1. vacancy on the O sublattice at the 180° ferroelectric domain wall on (010) in polar orthorhombic (Pca2₁) ZrO2, tetragonal mode in phase across the wall, in-register polar layers, 0 charge state, defect position (0.25, 0.75, 0.25) in nonpolar parent cell units, O site of coordination number 3, one defect every 54 Å² of wall, non-crossing wall motion (O within its cation tetrahedron): LDA on r2SCAN+rVV10 geometries (remark: not checked against measurements; may be far too low, as this method favours a form midway through the step) activation energy of the single wall step that crosses the defect, taken in the easier direction 0.031 eV, domain-wall step barrier through the defect, harder direction 0.084 eV, Eb of the pristine domain wall (same wall area) 0.174 eV
2. wurtzite AlN with In replacing Al at the 180° domain wall on (21-30), IDB*, kink density 1 per 2.5 cells, wall displacement via kink migration, charge 0, wall coverage one defect per 123 Å²: LDA on r2SCAN+rVV10 geometries (remark: not checked against measurements) activation energy of the single wall step that crosses the defect, taken in the easier direction 1.325 eV, domain-wall step barrier through the defect, harder direction 1.334 eV, overall barrier to wall passage through the defect, lower-barrier direction 1.620 eV, maximum cumulative energy rise as the domain wall passes the defect, harder direction 1.629 eV, Eb of the pristine domain wall (same wall area) 1.448 eV
3. wurtzite ZnO with Y replacing Zn at the 180° domain wall on (21-30), IDB*, kink density 1 per 2.5 cells, wall displacement via kink migration, charge +1, wall coverage one defect per 89 Å²: r2SCAN+rVV10 (remark: not checked against measurements; uncorrected for its images' field, which can attract the wall) activation energy of the single wall step that crosses the defect, taken in the easier direction 0.217 eV, domain-wall step barrier through the defect, harder direction 0.220 eV, overall barrier to wall passage through the defect, lower-barrier direction 0.644 eV, maximum cumulative energy rise as the domain wall passes the defect, harder direction 0.644 eV
4. Sr substituting for Pb at the 180° domain wall on (110) in tetragonal PbTiO3, film lattice parameters a and b pinned to SrTiO3, defect charge 0, on site (0, 0, 0) of the non-polar prototype cell, one defect in every 91 Å² of wall plane: r2SCAN on r2SCAN+rVV10 geometries (remark: not checked against measurements) activation energy of the single wall step that crosses the defect, taken in the easier direction 0.305 eV, domain-wall step barrier through the defect, harder direction 0.306 eV, overall barrier to wall passage through the defect, lower-barrier direction 0.450 eV, maximum cumulative energy rise as the domain wall passes the defect, harder direction 0.450 eV, Eb of the pristine domain wall (same wall area) 0.353 eV
5. Zr substituting for Hf at the 180° domain wall on (110) in ferroelectric orthorhombic (Pca2_1) HfO2, tetragonal component reversed, polar layers kept in register, charge 0, site (0, 0, 0) in fractional coordinates of the non-polar parent cell, 73 Å² of wall for each defect, switching path with O crossing the cation plane: LDA on r2SCAN+rVV10 geometries (remark: not checked against measurements; depends on the cell's width) activation energy of the single wall step that crosses the defect, taken in the easier direction 0.252 eV, domain-wall step barrier through the defect, harder direction 0.253 eV, overall barrier to wall passage through the defect, lower-barrier direction 0.274 eV, maximum cumulative energy rise as the domain wall passes the defect, harder direction 0.275 eV, Eb of the pristine domain wall (same wall area) 0.271 eV